compound & symmetry & case & theory & remark & result \\
\hline
YScSe2 (10-10) surface & P-3m1, #164 & 9.9 Å thin film & HISS & doubtful & average DOS within approximately ±0.2 eV of the Fermi level 0.537 states/eV per atom \\
ScPdAg (010) surface & Cmcm, #63 & 13.7 Å thin film & r²SCAN+SOC & - & average DOS within approximately ±0.2 eV of the Fermi level 0.668 states/eV per atom \\
TaMo8 (110) surface & I4/mmm, #139 & 20.0 Å thin film & PBEsol & - & average DOS within approximately ±0.2 eV of the Fermi level 0.671 states/eV per atom \\
ScTiSnN & P63mc & - & PBEsol & - & average DOS within approximately ±0.2 eV of the Fermi level 0.482 states/eV per atom; GH 90.13 GPa; Young's modulus E in the Hill approximation 221.6 GPa; C11 252.3 GPa; C12 81.86 GPa; C13 73.32 GPa \\